Computed values

In the lab, K3Sb (phase not stated) shows a formation enthalpy of -188.4 kJ/mol.
Task: estimate the PBE result for cubic K₃Sb.
Answer: formation energy -0.39 eV per atom